{"compound": "Hg₂MgSe₂S", "space_group": "No. 36", "method": "r2SCAN+rVV10", "highest lattice vibrational frequency [cm⁻¹]": 377, "highest long-wavelength LO phonon frequency ω_LO [cm⁻¹]": 377, "DOS-weighted average phonon frequency ω_av [cm⁻¹]": 148, "Debye temperature from the first moment of the phonon density of states [K]": 284, "width of the widest forbidden frequency range between phonon bands [cm⁻¹]": 21, "phonon zero-point energy E_ZP [meV per atom]": 27.6}
{"compound": "CoCu₂Sr₂O₂Se₂", "space_group": "No. 139", "method": "DFT-r2SCAN", "highest lattice vibrational frequency [cm⁻¹]": 590, "highest long-wavelength LO phonon frequency ω_LO [cm⁻¹]": 517, "DOS-weighted average phonon frequency ω_av [cm⁻¹]": 177, "Debye temperature from the first moment of the phonon density of states [K]": 340, "width of the widest forbidden frequency range between phonon bands [cm⁻¹]": 0, "phonon zero-point energy E_ZP [meV per atom]": 32.9}